crystal & method & q$_{ads}$ (Bader) [e] & adsorption-induced work function change at a coverage of one adsorbate per 1.12 nm² [eV] & highest unscaled harmonic adsorbate frequency ω$_{max}$ [cm⁻¹] \\
\hline
CHCCHCHC on N-terminated ε-TaN(10$\bar{1}$1) & rev-vdW-DF2 & -2.26 & 0.00 & 2992 \\